When an O atom (bonded to 2 In and 2 Zn; 3.28 Å from the defect) at interstitial H (charge +1; as a hydroxyl; nearest metals Zn at 2.4 Å, In at 2.5 Å, Zn at 2.8 Å, Zn at 2.9 Å and Ga at 3.2 Å) in amorphous InGaZnO₄ with a low mass density of 4.75 g cm⁻³ is calculated with r2SCAN meta-GGA (remark: such values missed their lab check; a learned potential made the glass; includes a lasting rearrangement of the glass), the quadrupole coupling C_Q of ¹⁷O is 1.99 MHz and the field-gradient asymmetry η is 0.26.